Calculated properties

Task: estimate the r2SCAN meta-GGA result for Ba4NiAu (space group C2/c, monoclinic).
Answer: 5p orbital population per Ba atom (occupied states) 6.0, occupied Ba 5p band centre relative to E_F -14.42 eV, 3d orbital population per Ni atom (occupied states) 9.2, occupied Ni 3d band centre relative to E_F -1.49 eV, 5d orbital population per Au atom (occupied states) 9.8 and occupied Au 5d band centre relative to E_F -4.70 eV

Q: What does r2SCAN+U give for Tl4WF6 (space group P4/mnc)?
A: The magnitude of the W spin magnetic moment with spin-orbit coupling is 1.47 μB and the net spin moment with SOC is 3.07 μB per formula unit.

Q: What does r2SCAN+rVV10 give for FeTc2O8 (space group C2/m)?
A: The net magnetic moment μ is 0.4 μ_B/atom.

Task: estimate the HSE06 hybrid DFT result for La4Se3 (space group R-3m, rhombohedral).
Answer: computed band gap 0.0 eV

Task: estimate the r2SCAN meta-GGA result for Ti2CuH2 (space group I4/mmm, tetragonal).
Answer: ρλ along the worst axis 28.7 ×10⁻¹⁶ Ω m²

Q: What does r2SCAN+rVV10 give for FrFe2Te3 (space group Cmcm, orthorhombic)?
A: The average net Bader charge per Fr atom is 0.79 e, the average net Bader charge per Fe atom is 0.63 e and the average net Bader charge per Te atom is -0.68 e.

Task: estimate the r2SCAN meta-GGA result for YRh2In (space group P4/mmm, tetragonal).
Answer: average net Bader charge per Y atom 1.64 e, average net Bader charge per Rh atom -0.98 e and average net Bader charge per In atom 0.32 e

Q: What does r2SCAN meta-GGA give for Ti2Rh3Ga (space group P-3m1, trigonal)?
A: The electric field gradient V_zz at Ga is -0.55 ×10²¹ V/m², the Ga-site field-gradient asymmetry parameter is 0.00, the size of the Ga NMR quadrupolar coupling C_Q is 2.26 MHz and the maximum gallium nuclear quadrupole resonance (NQR) frequency is 1.13 MHz.

Task: estimate the r2SCAN meta-GGA result for HfIrZn (space group Cmcm).
Answer: 5d orbital population per Hf atom (occupied states) 3.1, occupied Hf 5d band centre relative to E_F -2.74 eV, 5d orbital population per Ir atom (occupied states) 8.1, occupied Ir 5d band centre relative to E_F -3.08 eV, 3d orbital population per Zn atom (occupied states) 9.9 and occupied Zn 3d band centre relative to E_F -7.58 eV

Task: estimate the r2SCAN meta-GGA result for Ni4Sn3Sb (space group Pmm2, orthorhombic).
Answer: cell volume per atom 17 Å^3/atom

Q: What does r2SCAN meta-GGA give for LaScCu10 (space group Pmmm, orthorhombic)?
A: The density of states at the Fermi level is 0.54 per eV per atom.

Q: What does r2SCAN shifted to the HSE06 gap give for CaIr4In2Ge4 (space group I-42m, tetragonal)?
A: The zero-frequency electronic refractive index is 4.33, the high-frequency relative permittivity is 18.8, the refractive index at a wavelength of 589 nm is 4.52, the birefringence in the long-wavelength limit is 0.324, the 589 nm birefringence is 0.235 and the threshold energy for direct absorption of 1 per micrometer is 0.91 eV.

Task: estimate the r2SCAN+rVV10 result for RbK2AlP2 (space group Ibam, orthorhombic).
Answer: formation energy per atom -0.6 eV/atom

Q: What does HSE06 hybrid DFT give for AuH3SBr3 (space group Pc)?
A: The computed band gap is 0.0 eV.

Q: What does r2SCAN meta-GGA give for Yb5Pb3 (space group P63/mcm, hexagonal)?
A: The ⟨ε_2^inter⟩ (800–2500 nm) is 19.

Q: What does r2SCAN meta-GGA give for La6SnGe (space group P4/mmm, tetragonal)?
A: The hyperbolic window width is 0.00 eV and the ⟨ε_2^inter⟩ (800–2500 nm) is 42.

Task: estimate the HSE06 hybrid DFT result for Cs3InSb2 (space group Ibam, orthorhombic).
Answer: computed minimum direct band gap 1.28 eV, computed SOC-corrected band gap 1.17 eV and computed minimum direct band gap with spin-orbit coupling 1.22 eV

Task: estimate the HSE06 hybrid DFT result for HgMnSbI6 (space group P312, trigonal).
Answer: largest absolute integrated magnetization in any Mn atomic sphere 4.59 μB and largest absolute integrated magnetization in any Hg atomic sphere 0.27 μB

Q: What does r2SCAN+rVV10 give for La6P5Se (space group C2/m, monoclinic)?
A: The elastic shear modulus is 47.6 GPa, the Young's modulus (Y) is 119 GPa, the Poisson's ratio (μ) is 0.25, the crystallographic density D_x is 5.33 g/cm³, the bulk modulus B is 78.7 GPa and the universal anisotropy index A^U is 0.83.

Q: What does r2SCAN meta-GGA give for RbCrP2S7 (space group C2)?
A: The site-averaged Cr spin moment (incl. induced contributions) is 3 μB.

Task: estimate the r2SCAN+rVV10 result for RbK3Au2Bi2 (space group Pm, monoclinic).
Answer: computed band gap 1.2 eV

Q: What does r2SCAN+U shifted to the HSE06 gap give for K2NaCeCl6 (space group P21/c, monoclinic)?
A: The threshold energy for direct absorption of 1 per micrometer is 6.33 eV, the computed blueshift of the absorption onset from the bandgap is 1.47 eV, the threshold energy for direct absorption of 10 per micrometer is 7.97 eV, the linear absorption coefficient (direct transitions, 589 nm) is 0.00 per μm and the ideal solar cell efficiency for a 0.5 μm thick absorber with direct absorption only is 0.0 %.

Q: What does r2SCAN meta-GGA give for La2AgAu (space group Pm)?
A: The Drude plasma frequency is 3.48 eV, the RMS Fermi velocity is 4.54 ×10⁵ m/s, the ρ_0 × λ is 19.3 ×10⁻¹⁶ Ω m², the minimum plasma energy ħω_p is 3.39 eV, the largest principal plasma frequency is 3.60 eV and the resistivity–mean free path product along the best axis is 17.8 ×10⁻¹⁶ Ω m².

Q: What does r2SCAN+U give for FeRu3O6 (space group Cmmm, orthorhombic)?
A: The net magnetic moment μ is 0.2 μ_B/atom.

Q: What does r2SCAN meta-GGA give for Ca2Pd3AuAs4 (space group P-4m2) (remark: metallic, and in good metals electrons carry most of the heat)?
A: The bulk modulus divided by modulus of rigidity is 4.61, the longitudinal speed of sound is 4.07 km s⁻¹, the transverse elastic wave velocity v_t is 1.67 km s⁻¹, the average elastic wave velocity v_m is 1.89 km s⁻¹, the characteristic Debye temperature Θ is 209 K and the minimum lattice contribution to the thermal conductivity is 0.57 W m-1 K-1.

Task: estimate the r2SCAN meta-GGA result for V6WMo (space group Amm2, orthorhombic).
Answer: elastic constant C44 44.7 GPa, elastic constant C55 87.1 GPa and elastic constant C66 42.5 GPa

Task: estimate the r2SCAN+U result for K4MnO4 (space group P-1, triclinic).
Answer: 3p orbital population per K atom (occupied states) 5.9, occupied K 3p band center relative to the valence band maximum -14.02 eV, 3d orbital population per Mn atom (occupied states) 4.9, occupied Mn 3d band center relative to the valence band maximum -4.08 eV, 2p orbital population per O atom (occupied states) 5.1 and occupied O 2p band center relative to the valence band maximum -2.91 eV

Task: estimate the r2SCAN meta-GGA result for LaY2 (space group P-3m1, trigonal).
Answer: K_0 33 GPa

Task: estimate the r2SCAN meta-GGA result for Y3CBiN (space group P-3m1, trigonal).
Answer: Drude plasma frequency 3.77 eV, RMS Fermi velocity 5.94 ×10⁵ m/s, ρ_0 × λ 26.1 ×10⁻¹⁶ Ω m², minimum plasma energy ħω_p 0.31 eV, largest principal plasma frequency 4.61 eV and resistivity–mean free path product along the best axis 17.5 ×10⁻¹⁶ Ω m²

Task: estimate the r2SCAN meta-GGA result for K3IrF8 (space group I4/mmm, tetragonal).
Answer: shortest Ir–F distance 2.01 Å and shortest K–F distance 2.66 Å

Task: estimate the HSE06 hybrid DFT result for La4O4(PO4)Cl (space group Pmn21, orthorhombic).
Answer: computed minimum direct band gap 6.12 eV and computed SOC-corrected band gap 6.06 eV

Q: What does r2SCAN meta-GGA give for TaNb6Sn (space group Pm-3, cubic)?
A: The computed SOC-corrected band gap is 0.00 eV.